{"formula": "alpha-GaN", "case": "Ca–Si complex (Ca_Ga–Si_Ga), charge +1, spin 1/2, about C1 symmetry, nucleus: Ga with 4 N at 1.92 to 1.98 Å, 1.98 Å from the atom with the most spin", "xc": "PBEsol on HSE06 geometries", "remark": "the isotropic part lacks core polarization", "⁶⁹Ga isotropic hyperfine coupling [MHz]": -53.2, "dipolar hyperfine coupling T(⁶⁹Ga) (A∥ = A_iso + 2T) [MHz]": -1.97}